Formula, Symmetry, Method, Electron effective mass at 20° from c* [mₑ], Effective electron mass in the b direction [mₑ], Electron effective mass m_e* at 20° from a [mₑ]
ZnGe₂F₆, "C2/c, no. 15", r2SCAN, 1.3, 2.2, 5.2